Computed values

BaSrTa2N2O4 (Cm) was studied in SOGGA11-X, where its reflectance at 589 nm equals 16.72 %, its refractive index at 589 nm equals 2.384, its extinction coefficient at 589 nm equals 0.000, its refractive index at 193 nm equals 2.484 and its extinction coefficient at 193 nm equals 0.895.